- tetragonal AgCu2 (I4/mmm, tetragonal): vdW-DF2 (remark: doubtful: it includes the strain energy of another functional's geometry) ΔE (vs. P63/mmc phase) -85.46 meV atom⁻¹
- cubic SnMn3 (Fm-3m, cubic): SevenNet-0 (machine-learned potential) (remark: not the ground state) ΔE (vs. P63/mmc phase) 52.27 meV atom⁻¹
- tetragonal CuCaAs (I41md, tetragonal): LDA (remark: doubtful: it includes the strain energy of another functional's geometry) ΔE (vs. P63/mmc phase) 60.54 meV atom⁻¹
- monoclinic indium monoselenide (C2/m, monoclinic): LDA (remark: doubtful: it includes the strain energy of another functional's geometry) ΔE (vs. P63/mmc phase) 7.39 meV atom⁻¹
- cubic SnIr (Pm-3m, cubic): optB88-vdW (remark: doubtful: it includes the strain energy of another functional's geometry) ΔE (vs. P63/mmc phase) 358.7 meV atom⁻¹
- rock-salt HfN (Fm-3m): SOGGA11 (remark: doubtful) ΔE (vs. P63/mmc phase) -48.90 meV atom⁻¹
- hexagonal zinc telluride (ZnTe) (P63/mmc, hexagonal), input structure: Cmcm, No. 63: PBEsol ΔE (vs. P63/mmc phase) -0.65 meV atom⁻¹
- zinc-blende molybdenum mononitride: HSE06 (remark: doubtful: it includes the strain energy of another functional's geometry) ΔE (vs. P63/mmc phase) 482.7 meV atom⁻¹
- D022-GaMn3: r²SCAN (remark: not the ground state) ΔE (vs. P63/mmc phase) 66.83 meV atom⁻¹, polycrystalline Poisson's ratio ν (Hill average) 0.228, longitudinal sound velocity vl (polycrystalline) 5.146 km s⁻¹, polycrystalline transverse sound velocity 3.054 km s⁻¹, θD^el 429.5 K
- tetragonal AlZnMg2 (P4mm, tetragonal): HSEsol (remark: doubtful: it includes the strain energy of another functional's geometry) ΔE (vs. P63/mmc phase) -34.09 meV atom⁻¹
- cubic lithium peroxide (LiO) (Fm-3m, cubic): PBEsol+D3(BJ) (remark: doubtful: it includes the strain energy of another functional's geometry) ΔE (vs. P63/mmc phase) 522.1 meV atom⁻¹
- Sc2AsSb (P4/mmm): HSE03 (remark: doubtful: it includes the strain energy of another functional's geometry) ΔE (vs. P63/mmc phase) 60.36 meV atom⁻¹
- wurtzite HgSe (P63mc): sX-LDA (remark: doubtful: it includes the strain energy of another functional's geometry) ΔE (vs. P63/mmc phase) -114.8 meV atom⁻¹
- tetragonal AlV3 (P4/mmm, tetragonal): LDA (remark: doubtful: it includes the strain energy of another functional's geometry) ΔE (vs. P63/mmc phase) -64.96 meV atom⁻¹
- fluorite-type SrCl2 (Fm-3m): LDA ΔE (vs. P63/mmc phase) -138.6 meV atom⁻¹
- trigonal InNi2 (P-3m1, trigonal): rSCAN (remark: doubtful: it includes the strain energy of another functional's geometry) ΔE (vs. P63/mmc phase) -27.77 meV atom⁻¹